bare W(110) versus amorphous SiO2 with 4.1 OH per nm², initial uptake of HfCl4 after the inhibitor acetylacetone (enol) (100 Pa; a full layer wherever it stays), precursor at 10 Pa / transition-state theory on rev-vdW-DF2//r2SCAN+rVV10 (no better than guessing on published processes) (remark: this method missed its lab check on sticking probabilities; first steps on ideal surfaces, not a film's selectivity; one patch of a glass that a learned potential made; the limits are for a further step that takes 1 s or no time; the slab has a lower form; this approach missed its lab check on selectivity; uptake on W(110) is rough) / lower bound on the orders of magnitude by which uptake is faster on W(110) than on SiO2 at 150 °C -18.5 / lower bound on the orders of magnitude by which uptake is faster on W(110) than on SiO2 at 250 °C -18.0 / lower bound on the orders of magnitude by which uptake is faster on W(110) than on SiO2 at 350 °C -17.3 / upper end of the range of log10(rate on W(110) / rate on SiO2) for uptake at 150 °C -10.7 / upper end of the range of log10(rate on W(110) / rate on SiO2) for uptake at 250 °C -9.2 / upper end of the range of log10(rate on W(110) / rate on SiO2) for uptake at 350 °C -7.8